HSE06-D3(BJ)//r²SCAN+rVV10 gives the etch step (*N)3Si(NH2) + HF(g) → (*N)2SiF(NH2) + *NH (HF breaking the Si-N back bond) on β-Si₃N₄(101̄0) (NH₂: 4.5 nm⁻², NH: 4.5 nm⁻²) (1.32 nm² cell) (remark: not checked against measurements) an E_ads = E(surface + reactant) − E(surface) − E(reactant) of -0.83 eV, a ΔE (separated reactants → product) of -0.39 eV and a reaction energy E_rxn of product formation at the best site located, referenced to infinitely separated reactants of -0.63 eV.

RPBE+D4 gives interfacial Ru replacing Ni in the CSL-matched interface of NiAl(110) with a two-layer graphene stack (one solute atom per 1.04 nm², matched at 9:20 surface cells, rotated by 30°, graphene strained by 0.8% and -1.2%) (remark: not checked against measurements; an idealized interface, with no sites tried inside the graphene) a lowest segregation energy, referenced to a substitutional site in bulk NiAl (negative values favour segregation) of 0.08 eV.